First-principles data

r2SCAN on rescaled RPBE geometries predicts that S trapped at a vacancy in Co (Fm-3m) (ferromagnetic, S next to 12 Co, including the vacancy's formation, S taken from S2 gas) (remark: not checked against measurements; it has a very soft mode at the vacancy, so its vibrations are rough; this functional tends to overestimate metals' moments) has a solution energy including RPBE zero-point energy of 0.56 eV.